DFT results

Crystal	Space group	System	Method	Remark	Result	measured
SmLiO2	R-3m, No. 166	-	MACE-MPA-0 (machine-learned potential)	without LO-TO splitting	highest zone-center phonon 792 cm⁻¹	-
FeIn2S4	I-4, No. 82	-	HSE12	-	magnetic moment 0.57 μB per atom	-
Ta4RuCo7	P2/m	-1.2% biaxial strain in the (001) plane	SevenNet-0 (machine-learned potential)	-	energy relative to the unstrained cell 2.274 meV/atom; mean in-plane stress, positive in tension -2.356 GPa	-
C11b NbSi2	I4/mmm	-	MGGAC	-	computed band gap 0.00 eV	NbSi2 (phase not stated): band gap 0 eV (metallic, no gap)
YMn3In9	C2/m, No. 12	-	r²SCAN	-	magnetic moment 0.82 μB per atom	-
Sr3BiO6	R-3, No. 148	under uniaxial strain of -0.5% in the [0001] direction	GGA-PBEsol	-	energy relative to the unstrained cell 0.160 meV/atom; uniaxial stress, positive in tension -0.443 GPa	-
Rh2O3(II)-type Fe2O3	Pbcn	-2.25% biaxial strain in the (100) plane, other dimensions held	r²SCAN	-	magnetic moment 2.00 μB per atom	unstrained Fe2O3 (γ): saturation moment per atom 0.46 μB
WCo5	Cmmm, No. 65	+1.2% (001) biaxial strain	GGA-PBEsol	-	magnetic moment 0.67 μB per atom	-
KAg2AsCl6	R-3, No. 148	-	PET-MAD-S 1.6 (machine-learned potential)	-	lowest optical phonon at the zone centre (negative if imaginary) 32.81 cm⁻¹	-
Sc2AsBi	P4/mmm, No. 123	-	MS1	-	formation energy -1.01 eV per atom	-
EuSrTi2O6	I-42m	+1.5% biaxial strain in the (001) plane	OFR2	-	magnetic moment 0.69 μB per atom	-
TiMoTaC3	C2, No. 5	-	HSE	-	density of states within about 0.4 eV of the Fermi level 0.293 states/eV per atom	-
Pb5S2SeTe2	I4mm, No. 107	+1.6% (110) biaxial strain	BLYP	-	hole mass (harmonic mean over directions) 0.350 m_e	-
Cu2Co2TeO6	C2/m	-	GGA-PBEsol	-	magnetic moment 0.51 μB per atom	-
Pt2Se3	Cmcm, No. 63	-	r2SCAN+rVV10	doubtful	refractive index at 589 nm 3.158	-
MoCo7	P-6m2, No. 187	-	HSE	doubtful: the run may have ended in a false, metastable or unconverged electronic or spin state	density of states within about 0.2 eV of the Fermi level 0.316 states/eV per atom; spin polarisation near the Fermi level -7.79 %; largest spin moment on one atom 2.140 μB	-